- Hf₆InSn in Pm3̄: DFT-r2SCAN enthalpy of formation -0.2 eV atom⁻¹
- KTi₃Bi₅ in P6/mmm: r2SCAN+rVV10 enthalpy of formation -0.3 eV atom⁻¹